Computed values

- trigonal Al3Pt2 [P-3m1, #164]: PBEsol density of states within about 0.2 eV of the Fermi level 0.174 states/eV per atom
- hexagonal FeTa6P2 [P-62m, #189], +2.25% [1-100]/[11-20] shear strain: vdW-DF-cx density of states within about 0.2 eV of the Fermi level 0.690 states/eV per atom